compound, symmetry, case, method, remark, result
bixbyite In2O3, Ia-3, "C on O's site next to Ga on In's site, charge +3, spin 1/2, on the In site with 6 O at a mean 2.19 Å, about C1 symmetry, nucleus: O with 4 In at 2.13 to 2.34 Å, 2.13 Å from the atom with the most spin", PBEsol on HSE06 geometries, probably depends on the cell's size, ¹⁷O Fermi contact term -48.9 MHz; anisotropic ¹⁷O hyperfine coupling constant b (A∥ = a + 2b) -1.98 MHz; ¹⁷O nuclear quadrupole coupling e²Qq/h 3.17 MHz; net spin within the atom's Voronoi cell 0.025 electrons
amorphous La2Si2O7, -, "one H2O molecule, at one cell's bottleneck, in a ring of 2 La, 3 Si and 5 O atoms, centred 1.29 Å from the nearest atom of the undisturbed glass, closest contact H to O 1.82 Å, at the transition state", r²SCAN+rVV10, "a learned potential made the glass; bonds of the glass change; for the intact gas, which may also react with the glass; a lower path may be missing", net Bader charge on the molecule -0.05 e; largest bond distance within the molecule 0.988 Å; largest shift in position of a host atom 1.35 Å; glass strain energy 0.96 eV
pristine (010) facet of Pnma NiSi (smallest lattice constant b), -, "surface Si atom (bonded to 4 Ni and Si, and to C of the adsorbate; level with the adsorbate-free surface's top heavy atom; one of 2 alike) beside intact adsorbed pyrrole, surface concentration Γ = 0.89 nm⁻²", r²SCAN ΔSCF on r²SCAN+rVV10 geometries, "its lab check passed, but had no case like this; the thin slab distorts; the surface is metastable, as it has a lower form", "binding energy of the Si 2p3/2 photoemission line (zero at the Fermi level, calibrated using one measured line) 99.27 eV; Si 2p3/2 binding energy shift relative to the substrate peak -0.30 eV; initial-state Si 2p3/2 chemical shift referenced to the substrate signal -0.41 eV; core-hole screening contribution to the Si 2p3/2 BE shift relative to the substrate signal 0.11 eV"
zircon (ZrSiO4), -, "H interstitial complexed with the O vacancy, charge -2, spin 1/2, about C1 symmetry, nucleus: Zr with 1 H at 2.02 Å and 7 O at 2.11 to 2.33 Å, 3.15 Å from the atom with the most spin", HSE06, "hardly checked against measurements for such a metal; much of the isotropic part may be the PAW potential's error; the isotropic part is numerically unsure by about 3 MHz; the orbital term is left out, and may be large; the isotropic part lacks core polarization", ⁹¹Zr Fermi contact term A_iso -12.9 MHz
"Al2O3(0001) (α phase, clean surface)", -, "ordered monolayer of the carboxylic acid C7HF5O2 (R-COOH → RCOO* + H*, R = pentafluorophenyl, H* on a surface anion), surface density 2.56 molecules per nm², 1 in each cell", BEEF-vdW on rev-vdW-DF2 geometries, this kind of calculation missed its lab check; such changes were mostly too negative, Φ_coated − Φ_uncoated (step in E_vac at zero band bending) 0.19 eV
single substitutional Sc impurity in the surface plane of Ir(100), -, -, r²SCAN+rVV10 on rescaled rev-vdW-DF2 geometries, "the same calculation in rev-vdW-DF2 missed its lab check on pure metals; the real surface reconstructs, unlike this one", "E_sub (Sc replacing Ir, solid Sc and Ir as references) -3.21 eV; segregation energy relative to the equivalent site 3.8 Å below the surface (negative if this site is favored) -1.13 eV"
α-cristobalite SiO2(101) with 4.9 single silanols per nm², -, "band of the torsion of OH bonded to Si (one mode per cell) at the reacting site before the step Hf-O-H* + GaMe3 → Hf-O-GaMe2* + CH4 (earlier: HfCl4 binds at O-H and loses Cl as HCl, then H2O replaces the grafted group's Cl with OH, releasing HCl (three times)), 1.6 nm² cell", r²SCAN+rVV10, -, contribution of the assigned motion to the band 76 %
gallium nitride, "P6_3mc, hexagonal", "boron on the gallium sublattice at a threading edge dislocation with b = 1/3⟨11-20⟩, Burgers vector 1/3⟨11-20⟩, line along [0001], glide plane (1-100), core structure: 8 ring, one defect per 10.4 Å of line", HSE06 on r²SCAN geometries, the same calculation in r2SCAN missed its lab check in Si, "E_b to the dislocation (q = 0, E_b > 0 attractive) 3.82 eV"
sinoite (disilicon dinitride oxide), -, "P atom occupying a Si lattice site complexed with a F atom occupying an O lattice site, most stable geometry for each charge state", HSE06, the supercell may bias an open shell's anisotropy; not checked against measurements, "lowest eigenvalue of the elastic dipole tensor in charge state +1, with the Fermi level at the VBM (positive for lattice expansion) -0.4 eV; P_2 (principal elastic dipole components ordered P_1 ≤ P_2 ≤ P_3, positive = expansive), q = +1, E_F = E_VBM 2.3 eV; largest principal value of the elastic dipole tensor in charge state +1 with the Fermi level at the VBM (positive for lattice expansion) 6.0 eV"
one Ni adatom at the triangular-microfaceted B step of the Ru(0001) surface, -, -, r²SCAN+rVV10, the program warned about an electronic state; the slab's magnetism may be an artefact, E(step foot) − E(terrace) -0.568 eV
SiCl2 adsorbed on the Si-terminated Mo3Si(110) surface pre-covered by 4.4 Cl nm⁻², -, 1.35 nm² surface supercell, rev-vdW-DF2, -, minimum adsorbate–surface Cl–Mo distance 2.60 Å; minimum Si(ads)-Si(surf) bond distance 2.36 Å; minimum adsorbate–surface Si–Mo distance 2.45 Å; longest Cl–Si bond in the adsorbed species 2.22 Å
gas-phase dissociative ionization e⁻ + ScCp2Br → ScCp2⁺ + Br + 2 e⁻, -, -, PBE0-D3(BJ)//ωB97X-D3(BJ), not checked against measurements, thermochemical threshold E_th(0 K) 9.49 eV